Simulation summary

| formula | symmetry | theory | result |
|---|---|---|---|
| BaLaCrTiO6 | Pmma, orthorhombic | r2SCAN+U | hole mass (along a) 3.6 m_e; hole mass (along b) 4.6 m_e |
| tetragonal spinel FeCr2O4 | - | r2SCAN+U | hole mass (in the ab plane) 4.9 m_e; hole mass (along c) 22 m_e |
| Cd2MnPuO6 | R-3, rhombohedral | r2SCAN+U | hole mass (in the ab plane) 1.2 m_e; hole mass (along c) 1.9 m_e |
| LiMnS2 | Pnnm | r²SCAN | hole mass (along b) 0.70 m_e; hole mass (along c) 0.93 m_e; hole mass (along a) 2.4 m_e |
| PbTcO4I | C2/m, monoclinic | r2SCAN+rVV10 | hole mass (along c) 0.34 m_e; hole mass (normal to the bc plane) 24 m_e |
| Ag3BO3 | R-3c, rhombohedral | r²SCAN | hole mass (in the ab plane) 4.0 m_e; hole mass (along c) 2.1 m_e |
| ZnFeF5 | P-1 | r2SCAN+U | hole mass (at 17° from [1−11]) 1.1 m_e; hole mass (at 22° from the normal to the ac plane) 4.1 m_e; hole mass (at 13° from [10−1]) 22 m_e |
| Rb3UNp3S8 | R-3m, rhombohedral | r2SCAN+rVV10 | hole mass (in the ab plane) 0.87 m_e; hole mass (along c) 25 m_e |
| Ba2NpTaO6 | C2/m, monoclinic | r²SCAN | hole mass (at 19° from the normal to the ab plane) 8.1 m_e; hole mass (along b) 25 m_e |
| AlPSe2S2 | P1, triclinic | r2SCAN+rVV10 | hole mass (at 15° from c) 0.81 m_e; hole mass (at 11° from [1−10]) 0.91 m_e; hole mass (at 23° from [111]) 3.0 m_e |
| CaIn2As2 | P63/mmc, hexagonal | r2SCAN+rVV10 | hole mass (in the ab plane) 0.70 m_e; hole mass (along c) 0.052 m_e |
| As2Se5 | Fdd2 | r2SCAN+rVV10 | hole mass (along c) 2.0 m_e; hole mass (along b) 3.2 m_e; hole mass (along a) 5.7 m_e |
| Cs3PO4 | Pnma, orthorhombic | r²SCAN | hole mass (along b) 4.1 m_e; hole mass (along c) 12 m_e; hole mass (along a) 14 m_e |
| CsK2TiBr6 | P1 | r2SCAN+U+rVV10 | hole mass (at 2° from the normal to the bc plane) 10 m_e; hole mass (at 5° from [01−1]) 21 m_e |
| Cs2AuVS4 | Fddd, orthorhombic | r2SCAN+rVV10 | hole mass (along a) 0.90 m_e; hole mass (along c) 1.9 m_e; hole mass (along b) 5.1 m_e |
| Tl2Ag2GeTe4 | Fmm2, orthorhombic | r2SCAN+rVV10 | hole mass (along b) 0.14 m_e; hole mass (along c) 0.93 m_e; hole mass (along a) 2.5 m_e |